DFT results

According to HSE06, the (100) surface of ScBiS3 [P21/m] (6.1 Å film) has a calculated band gap of 2.23 eV. At the HSE12s level, Ru<sub>2</sub>RhAl<sub>3</sub> [P-3m1, no. 164] shows a calculated band gap of 0.00 eV.